First-principles data

Crystal  Space group  Case  Method  Remark  Result  lab value
L12 TiPt3  -  Fe incorporated on the Ti sublattice (Fe_{Ti}), 1 of 8 replaced  optB88-vdW  doubtful  density of states within about 0.4 eV of the Fermi energy 0.659 states/eV per atom  -
tetragonal Ti3Cu2  I4/mmm, tetragonal  -  HISS  -  theoretical energy band gap 0.00 eV  -
Y2MnNi3Ga4  P-4m2  neutral Ni vacancy (5-fold site), 30-atom cell  GGA-PBEsol  -  density of states within about 0.4 eV of the Fermi energy 0.674 states/eV per atom; spin polarisation in the vicinity of the Fermi level -10.73 %; total magnetization of the cell 7.704 μB; maximum site-projected spin moment 2.775 μB  -
monoclinic MgHgSe2  P21/m, monoclinic  Cd incorporated on the Hg sublattice (Cd_{Hg}), 1 of 8 replaced  r2SCAN meta-GGA  -  substitution energy -0.72 eV  -
Pt3Bi2Se2  I213  Pd substituting for Pt, 1 in 12  HSE06 hybrid DFT  doubtful: it includes the strain energy of another functional's geometry  substitution energy -0.18 eV  -
monoclinic LaScNi2Sn2  C2/m, monoclinic  -  HSE06 hybrid DFT  -  density of states within about 0.4 eV of the Fermi energy 0.363 states/eV per atom  -
tetragonal Ag9In2Ga  P4/mmm, tetragonal  neutral He interstitial defect (He_{i}), simulation box of 24 atoms  MS0  -  density of states within about 0.4 eV of the Fermi energy 0.284 states/eV per atom  -
Rb2MgZn2Se4  C2/m  Ca substituting for Mg, 1 in 4  HSE06 hybrid DFT  -  theoretical widest band gap in the vicinity of the Fermi level 2.898 eV; theoretical energy of the lowest unoccupied state relative to the highest occupied state 2.898 eV  -
SnGa2O4  Ama2  neutral He interstitial, 42-atom cell  PBE0  -  theoretical widest band gap in the vicinity of the Fermi level 4.801 eV; theoretical energy of the lowest unoccupied state relative to the highest occupied state 4.801 eV  -
orthorhombic Zr2Mn3Ge4  Fmmm, orthorhombic  -  r²SCAN-L  -  density of states within about 0.4 eV of the Fermi energy 0.426 states/eV per atom; spin polarisation in the vicinity of the Fermi level 11.54 %; maximum site-projected spin moment 2.392 μB  -
orthorhombic Mn2BrI5  Amm2, orthorhombic  -  vdW-DF2  -  net magnetization 1.00 μ_B/atom  -
Cs2Cd2SPo2  C2/m  (010) surface, 7.1 Å film  r2SCAN meta-GGA  -  E_vac − E_VBM 4.45 eV  -
cubic Ir2AuTe4  Fd-3m, cubic  neutral vacancy on the Ir sublattice (V_{Ir}), simulation box of 56 atoms  r2SCAN meta-GGA  -  mean radial shift ⟨Δr⟩ of the defect's first neighbours (negative if inward) -0.026 angstrom; largest atomic shift in the host crystal 0.118 angstrom  -
orthorhombic FePd3Cu (001) surface  Cmcm, orthorhombic  d_slab = 7.7 Å  WC  -  density of states within about 0.2 eV of the Fermi energy 0.769 states/eV per atom; spin polarisation in the vicinity of the Fermi level -58.27 %; maximum site-projected spin moment 3.281 μB  -
In4Al3As2Sb5  Cm  -  rMS-RPBEl  -  theoretical energy of the lowest unoccupied state relative to the highest occupied state 0.000 eV  -
tetragonal CrCo2GaC  P4/mmm, tetragonal  neutral vacancy on the Ga sublattice (V_{Ga}), simulation box of 30 atoms  r2SCAN meta-GGA  -  density of states within about 0.4 eV of the Fermi energy 0.550 states/eV per atom; spin polarisation in the vicinity of the Fermi level -21.85 %; total magnetization of the cell 24.02 μB; maximum site-projected spin moment 2.097 μB  -
tetragonal Ga4GeSb2Se  I-42m, tetragonal  S incorporated on the Sb sublattice (S_{Sb}), 1 of 10 replaced  r2SCAN meta-GGA  doubtful  substitution energy -0.46 eV  -
orthorhombic Hf3GaN (110) surface  Cmcm, orthorhombic  d_slab = 12.7 Å  HSE06 hybrid DFT  doubtful: it includes the strain energy of another functional's geometry  surface energy 2.35 J/m2  -
BaAgSb  P-6m2  Sn substituting for Sb (site 2 of 2), 1 in 12  GGA-PBEsol  -  substitution energy 0.83 eV  -
tetragonal Ti8Al  I4/mmm, tetragonal  -  r2SCAN meta-GGA  -  a 8.764 angstrom; c 3.994 angstrom  -
monoclinic CoPd3  C2/m, monoclinic  -  DFT-LDA  -  net magnetization 0.69 μ_B/atom  CoPd3 (phase not stated): saturation moment per atom = 0.84 μB
NbW3S6Se2  Imm2  V substituting for W (next to 6 S), 1 in 6  HSEsol  -  density of states within about 0.4 eV of the Fermi energy 0.240 states/eV per atom  -
tetragonal AuCu2In  I-4m2, tetragonal  neutral vacancy on the Au sublattice (V_{Au}), 36 atoms per supercell, pure elements as reference  r²SCAN+SOC  doubtful: it includes the strain energy of another functional's geometry  E_form 1.09 eV  -
orthorhombic TiSi3C4  Amm2, orthorhombic  Hf incorporated on the Ti sublattice (Hf_{Ti}), 1 of 6 replaced  PBE0-1/3  doubtful: the cell isn't fully relaxed  theoretical widest band gap in the vicinity of the Fermi level 3.577 eV; theoretical energy of the lowest unoccupied state relative to the highest occupied state 3.577 eV  -